- Ni5SnAs2 [Immm], (001) surface, 5.6 Å film: PBEsol surface energy γ 1.41 J m-2
- rhombohedral Pt3Ag2 intermetallic [R-3m, No. 166], (10-11) face, slab thickness = 9.6 Å: PBEsol surface energy γ 1.83 J m-2
- trigonal Zr4Sb2AsP [P-3m1, No. 164], (11-20) face, slab thickness = 7.7 Å: HSE06 (remark: doubtful: it includes the strain energy of another functional's geometry) surface energy γ 1.56 J m-2
- cubic TiTaMoRh intermetallic [F-43m, No. 216], (110) face, slab thickness = 11.1 Å: optB88-vdW (remark: doubtful: it includes the strain energy of another functional's geometry) surface energy γ 2.70 J m-2
- tetragonal SrRh2Al2 intermetallic [P4/nmm, No. 129], (100) face, slab thickness = 6.5 Å: PET-OMat-S (machine-learned potential) surface energy γ 1.17 J m-2
- rhombohedral lithium ruthenium oxide LiRuO3 [R-3c, No. 167], (11-20) face, slab thickness = 7.6 Å: MACE-MPA-0 (machine-learned potential) surface energy γ 1.00 J m-2
- tetragonal zirconium cobalt phosphide ZrCo2P2 [I4/mmm, No. 139], (100) face, slab thickness = 3.7 Å: PBEsol surface energy γ 2.08 J m-2
- tetragonal Li2BaSiTe4 [I-42m, No. 121], (100) face, slab thickness = 3.7 Å: HSEsol (remark: doubtful: it includes the strain energy of another functional's geometry) surface energy γ 0.35 J m-2
- LaPdSn [P-62m], (10-10) surface, 13.1 Å film: r²SCAN+SOC surface energy γ 1.12 J m-2
- orthorhombic TiTaAl4 intermetallic [Cmcm, No. 63], (010) face, slab thickness = 6.1 Å: SCAN+rVV10 (remark: doubtful: it includes the strain energy of another functional's geometry) surface energy γ 2.09 J m-2
- tetragonal ordered Ga0.4Al0.6Sb [I-4m2, No. 119], (100) face, slab thickness = 8.7 Å: PBEsol surface energy γ 0.60 J m-2
- orthorhombic Co2Pt2Cu intermetallic [Imm2, No. 44], (110) face, slab thickness = 6.4 Å: r2SCAN surface energy γ 1.66 J m-2
- SrNbIr [P4/nmm], (100) surface, 11.3 Å film: MS-PBEl (remark: doubtful: it includes the strain energy of another functional's geometry) surface energy γ 1.35 J m-2
- tetragonal In4AlP3Sb2 [I-4m2, No. 119], (100) face, slab thickness = 4.3 Å: HSE06 surface energy γ 0.47 J m-2
- hexagonal AuBi intermetallic [P6_3/mmc, No. 194], (10-10) face, slab thickness = 11.9 Å: PET-OMat-S (machine-learned potential) surface energy γ 0.33 J m-2
- trigonal rubidium manganese vanadium chloride RbMnVCl6 [P312, No. 149], (11-20) face, slab thickness = 9.5 Å: PBEsol (remark: doubtful: the cells may differ in a second way, such as a distortion that only some of them made, so their differences needn't come from the stated change) surface energy γ 0.19 J m-2
- tetragonal Al2TeSe4 [I4/m, No. 87], (100) face, slab thickness = 11.2 Å: HSE06 surface energy γ 0.18 J m-2
- rhombohedral Sc2SiTe [R-3m, No. 166], (10-10) face, slab thickness = 5.7 Å: PET-MAD-S 1.6 (machine-learned potential) surface energy γ 1.19 J m-2
- monoclinic hafnium tantalum molybdenum carbide HfTa2MoC4 [C2/m, No. 12], (010) face, slab thickness = 4.7 Å: HSE12+SOC (remark: doubtful: it includes the strain energy of another functional's geometry) surface energy γ 3.63 J m-2
- tetragonal Ag2CuAl intermetallic [P4mm, No. 99], (110) face, slab thickness = 8.5 Å: PET-MAD-S 1.6 (machine-learned potential) surface energy γ 1.15 J m-2
- triclinic sodium lithium tungsten oxide Na3LiWO5 [P-1, No. 2], (010) face, slab thickness = 11.4 Å: GAM (remark: doubtful: it includes the strain energy of another functional's geometry) surface energy γ 0.73 J m-2
- rhombohedral hafnium carbide Hf2C [R-3m, No. 166], (11-20) face, slab thickness = 8.1 Å: WC (remark: doubtful: it includes the strain energy of another functional's geometry) surface energy γ 3.06 J m-2
- orthorhombic Sr2OTe [Cmcm, No. 63], (110) face, slab thickness = 12.2 Å: MACE-MPA-0 (machine-learned potential) surface energy γ 0.54 J m-2
- orthorhombic magnesium cadmium telluride MgCd2Te3 [Cmc2_1, No. 36], (110) face, slab thickness = 13.5 Å: PBEsol surface energy γ 0.27 J m-2